| compound | symmetry | case | functional | result |
|---|---|---|---|---|
| AlInTi6C2 | P4/mmm | - | r²SCAN | mean density of states in a window of roughly ±0.2 eV centred on EF 0.594 states/eV per atom |
| osbornite (TiN) | - | uniaxial strain ∥ [110]: +1%, transverse dimensions constant | DFT-LDA | mean density of states in a window of roughly ±0.2 eV centred on EF 0.412 states/eV per atom; average Fermi velocity 7.158 10⁵ m/s |
| SnCuO2 | P4mm | - | PBE+D3(BJ) | mean density of states in a window of roughly ±0.2 eV centred on EF 0.436 states/eV per atom; average Fermi velocity 3.379 10⁵ m/s |
| Al2NiCo | Pmm2 | uniaxial [001] strain of +1% | AM05 | mean density of states in a window of roughly ±0.2 eV centred on EF 0.654 states/eV per atom; average Fermi velocity 2.960 10⁵ m/s |
| AgNSe2 | Imm2 | - | optB88-vdW | mean density of states in a window of roughly ±0.2 eV centred on EF 0.474 states/eV per atom; average Fermi velocity 4.679 10⁵ m/s |
| RuCu3 | C2/m | on the lattice of CoCu3 | DFT-LDA | mean density of states in a window of roughly ±0.2 eV centred on EF 0.516 states/eV per atom; average Fermi velocity 4.139 10⁵ m/s |
| TiZrSi2 | P2_1/m | (100)-plane biaxial strain: -1% | GGA-PBE | mean density of states in a window of roughly ±0.2 eV centred on EF 0.314 states/eV per atom; strain energy Es 3.312 meV atom⁻¹; average in-plane normal stress (+ tensile, − compressive) -3.152 GPa |
| Cu3AgPt | R3m | - | GGA-PBE | mean density of states in a window of roughly ±0.2 eV centred on EF 0.337 states/eV per atom |